{"compound": "O vacancy with 2 neighboring O replaced by 2 N, near the a-Al2O3/a-InGaZn4O7 interface", "system": "0.1 Å into the amorphous Al2O3 from interface 1", "method": "r2SCAN", "remark": "one site in one model; the defect moves or rebonds away from this site; includes a wider rearrangement of the stack; the same calculation in HSE06 missed its lab check", "E_t − E_v (+3/0), a-InGaZn4O7 [eV]": 1.04}
{"compound": "oxygen vacancy near the a-HfO2/a-InGaZn4O7 interface", "system": "0.6 Å into the amorphous InGaZn4O7 from interface 1, at a site bonded to 1 Ga + 1 Hf + 1 Zn", "method": "r2SCAN", "remark": "one site in one model; one charge is only metastable; a nearby site is lower; a lower state of another sort isn't counted; includes a wider rearrangement of the stack; not converged with the cell's size; a lower structure may be missing; the same calculation in HSE06 missed its lab check", "E_t − E_v (+2/+1), a-InGaZn4O7 [eV]": 2.33}